First-principles data

Task: estimate the r2SCAN+rVV10 shifted to the HSE06 gap result for K2HgBr2F2 (I4/mmm).
Answer: real part of the refractive index at 589 nm with the electric field perpendicular to c 1.72 and refractive index n in the crystallographic c direction at λ = 589 nm 1.91

Task: estimate the r2SCAN shifted to the HSE06 gap result for tetragonal indium sulphide.
Answer: real part of the refractive index at 589 nm with the electric field perpendicular to c 2.69 and refractive index n in the crystallographic c direction at λ = 589 nm 2.72
In the lab, In2S3 (γ, P-3m1) shows a refractive index of 3.06 (300 K, As-doped).

Task: estimate the r2SCAN+U shifted to the HSE06 gap result for Nd2Co(SO4)2(TeO3)2 (P-1, triclinic).
Answer: principal refractive index at 589 nm (axis inclined 32° to c) 1.78, refractive index at 589 nm in a direction 58° from the b axis 1.85 and 589 nm refractive index along an indicatrix axis inclined at 27° to a 1.87

Q: What does r2SCAN+U+rVV10 shifted to the HSE06 gap give for AgFeCl3 (C2/m, monoclinic)?
A: The principal refractive index at 589 nm (axis inclined 34° to c) is 1.99, the refractive index along the b axis at 589 nm is 2.04 and the 589 nm refractive index along an indicatrix axis inclined at 41° to a is 2.12.

Q: What does r2SCAN+rVV10 shifted to the HSE06 gap give for Bi2MnSe4 (C2/m)?
A: The 589 nm refractive index along an indicatrix axis inclined at 35° to a is 4.69, the principal refractive index at 589 nm (axis inclined 13° to c) is 4.80 and the refractive index at 589 nm in a direction 17° from the b axis is 4.91.

Task: estimate the r2SCAN shifted to the HSE06 gap result for Ba3PbTa2O9 (P-3m1).
Answer: real part of the refractive index at 589 nm with the electric field perpendicular to c 2.18 and refractive index n in the crystallographic c direction at λ = 589 nm 2.15

Task: estimate the r2SCAN+rVV10 shifted to the HSE06 gap result for GaAtBr (P1).
Answer: refractive index at 589 nm in a direction 39° from the b axis 2.27, principal refractive index at 589 nm (axis inclined 44° to c) 2.42 and 589 nm refractive index along an indicatrix axis inclined at 40° to a 2.48

Q: What does r2SCAN shifted to the HSE06 gap give for Cs2W3O9(TeO3) (P63)?
A: The real part of the refractive index at 589 nm with the electric field perpendicular to c is 2.13 and the refractive index n in the crystallographic c direction at λ = 589 nm is 2.10.